## wurtzite GaN [P63mc], P on N's site next to P on N's site, charge 0, Cs symmetry, local vibrational mode: the 3rd highest of 4, in a phonon gap
RPBE at r2SCAN's lattice results
remark: its lab check passed, but had no case like this
harmonic vibrational frequency: 474 cm-1

## amorphous SiO2 with 4.1 OH per nm², band of the O-H stretch of hydrogen-bonded OH bonded to Si (one mode per cell) at the reacting site after the step O-H* + O-HfBr3* → (O)2HfBr2* + HBr (earlier: HfBr4 binds at O-H and loses Br as HBr), 1.5 nm² cell
r2SCAN+rVV10 results
remark: such values missed their lab check in r2SCAN+rVV10; one small patch, and a learned potential made the glass; the product may have lower forms
harmonic frequency: 3569 cm-1
harmonic wavenumber ν̃ of the deuterated analogue (D instead of H): 2603 cm-1

## (0001) face of beta-Si3N4 carrying 6.0 NH2 sites and 6.0 NH sites per nm², gain peak (mostly the bend of NH bonded to Hf and Si) in the infrared difference spectrum (after less before, reacting groups only, field normal to the surface, 20 cm-1 line width) of the step N-Hf(NH2)(NEtMe)2* + NH3 → N-Hf(NH2)2(NEtMe)* + HNEtMe (earlier: Hf(NEtMe)4 binds at N-H and loses NEtMe as HNEtMe, then NH3 replaces the grafted group's NEtMe with NH2, releasing HNEtMe), computational cell 1.5 nm² in area
r2SCAN+rVV10 results
remark: such values missed their lab check in r2SCAN+rVV10; the product may have lower forms
harmonic frequency: 990 cm-1

## corundum (Al2O3), complex formed by zinc substituting for aluminum and carbon substituting for aluminum, charge +1, C1 symmetry, local vibrational mode: the 3rd highest of 3, mostly of atoms other than the defect's C
r2SCAN meta-GGA results
remark: its lab check passed, but had no case like this
harmonic vibrational frequency: 1051 cm-1